Calculated properties

Ca2La2Ag2Se3S3 [Pmn21] | r2SCAN | mean atomic volume: 23.7 A^3/atom
NbKO$_3$ [Cc] | r2SCAN | high-frequency dielectric constant ε$_∞$: 4.35 | min ω$_{opt}$(Γ): 63 cm-1 | highest zone-centre vibrational frequency including the LO shift: 857 cm-1 | mean polar phonon frequency: 114 cm-1; vs experimental value: NbKO3 (Amm2): electronic permittivity = 4.69
Cs2Bi2V2WO12 [C2/c] | PBEsol | incompressibility: 38 GPa
ZnAu$_2$Na$_2$ [I4/mmm] | r2SCAN | ΔE$_f$: -0.14 eV atom⁻¹
Ra$_3$SiO [Pnma] | HSE06 | theoretical direct gap E$_g$^dir: 0.79 eV
WScC$_2$ [P6$_3$/mmc] | r2SCAN | ρ$_{calc}$: 9.48 g cm⁻³ | cohesive energy E$_c$: 7.26 eV atom⁻¹ | total DOS at the Fermi energy: 0.74 per eV per atom
CdHgPt$_2$ [I4/mmm] | phonons alone in r2SCAN, at 300 K | mean free path of conduction electrons at 300 K with the r2SCAN meta-GGA: 26.1 nm
K2O7V2Zn [P-421m], temperature: 300 | r2SCAN+U | κ$_L$ along c at 300 K (r2SCAN+U, phonon BTE): 0.64 W/(m·K)
Ni$_8$TlF$_{24}$ [Pm$\bar{3}$], wavelength: 555, thickness: 200 | r2SCAN, from the optical spectrum | intraband plasma frequency: 2.13 eV
PbCoSiO4 [P63], temperature: 300 | Boltzmann equation in the hybrid HSE06 | average fractional linewidth Γ/ω at T = 300 K from the HSE06 phonon BTE: 4.65 % | relative coherence contribution to the lattice thermal conductivity at 300 K (BTE, HSE06): 40.87 %
MgCdP4 [F222] | HSE06 | theoretical energy gap: 1.97 eV
WTe2 [P63/mmc], temperature: 600, bands: hse06, carriers: holes, doping: 19 | AMSET without the carriers' screening of phonons (r2SCAN's bands fitted to HSE06's, with spin-orbit coupling) | AMSET thermopower at 600 K for 10¹⁹ cm⁻³ hole doping: 433 uV/K | maximum p-type power factor at 600 K from AMSET: 52.6 μW/(cm K²) | maximum p-type power factor along the best axis at 600 K from AMSET: 69.2 μW/(cm K²) | ratio of the maximum p-type power factor along the best axis to the worst-axis power factor at the same carrier concentration (AMSET, 600 K): 3.5 | ZT_max (p-type, T = 600 K, κ$_{ph}$ assumed): 1.68
Sc$_2$Ge$_2$O$_7$ [P4$_3$2$_1$2], gap: G0W0 | the Bethe-Salpeter equation (on r2SCAN's bands) | Bethe-Salpeter binding energy E$_b$ of the first singlet exciton: 0.685 eV | energy of the first bright exciton relative to the lowest singlet exciton: 0.000 meV | splitting between the lowest singlet and the first non-dark singlet: 0.000 meV | total oscillator strength density of the lowest-lying bright exciton: 0.36 per nm³ | lowest bright exciton oscillator strength for optimally polarised light: 1.1 per nm³ | ΔE$_{ST}$: 123.6 meV
PdMg$_2$O$_4$ (010) [Cmmm] | r2SCAN+rVV10 | specific surface energy: 1.47 J m⁻²
AgP$_3$ (211) [I$\bar{4}$2d] | r2SCAN | specific surface energy: 0.52 J m⁻²
W$_2$AlTlO$_8$ [P$\bar{3}$m1] | HSE06 | theoretical direct gap E$_g$^dir: 5.94 eV | theoretical band gap in the presence of spin-orbit coupling: 5.73 eV
half-Heusler CoNbSb [F$\bar{4}$3m] | G₀W₀@r2SCAN | τ$_e$ at 2 eV (G₀W₀): 2.6 fs | electron λ$_{inel}$ (2 eV, G₀W₀): 1.4 nm | electron λ$_{inel}$ (5 eV, G₀W₀): 1.4 nm | G0W0 hole lifetime at 2 eV: 9.8 fs | hot-hole inelastic mean free path λ$_h$ at 2 eV from one-shot GW: 1.9 nm
Pd$_3$LiH$_4$ (011) [Cccm] | r2SCAN | electron work function: 4.34 eV
BiNiZr [F$\bar{4}$3m] | r2SCAN | ρ$_{calc}$: 9.81 g cm⁻³ | ΔE vs. competing phases: 88 meV/atom | cohesive energy E$_c$: 4.58 eV atom⁻¹ | total DOS at the Fermi energy: 0.65 per eV per atom
MnFeNi6 [I4/mmm] | PBEsol | average transport spin polarization P (phonon scattering only): 81 % | maximum current spin polarization in any direction (electron–phonon scattering only): 83 % | absolute value of the average spin polarisation of the phonon-limited current: 81 % | ρ$_{el}$-ph (T = 300 K, lowest-resistivity direction): 3.61 μΩ cm
Mg$_6$As$_3$P [P4$_2$/nmc] | perturbation theory (r2SCAN) | high-frequency dielectric constant ε$_∞$ used in the AMSET calculation: 6.9
Pb4Zr3TiO12 [Pm], (100) surface | r2SCAN | specific surface energy: 0.94 J m⁻²
RhBiO$_3$ [Pnma] | Meep, on r2SCAN with the gap of HSE06 | 193 nm extinction ratio as a wire-grid polarizer: 31.8 dB | wire-grid transmittance T at λ = 193 nm: 25 %
NaAlBiSb3 [Pnma], (101) surface | r2SCAN+rVV10 | specific surface energy: 0.55 J m⁻²